r2SCAN run on CuRuCa₂ (space group Amm2, No. 38) finished: ΔH_f = 0.12 eV/atom
r2SCAN run on NaOH (space group P2₁3, No. 198) finished: ΔH_f = -1.40 eV/atom [measured: NaOH (β): formation enthalpy -426.6 kJ/mol]
PBE run on W₅Sb₂S₁₁Br₂ (space group P1, No. 1) finished: ΔH_f = -0.70 eV/atom
PBEsol run on KSi₂BO₆ (space group P1, No. 1) finished: ΔH_f = -2.67 eV/atom